GeTiSe₃ (space group R3̄, rhombohedral), 2D sheet, 2L / rVV10 (remark: doubtful: the cells may differ in a second way, such as a distortion that only some of them made, so their differences needn't come from the stated change) / cleavage energy Ecl -0.03 J/m2
WReSe4 (space group Pmmn), sheet, 3 layers / rVV10 / cleavage energy Ecl 0.50 J/m2
hafnium disulfide (space group R3̄m, rhombohedral), 2D sheet, 3L / PET-OMat-S+D3(BJ) (machine-learned potential) / cleavage energy Ecl 0.41 J/m2
rhombohedral indium monoselenide, 2D sheet, 2L / HSE06+D3 / cleavage energy Ecl 0.19 J/m2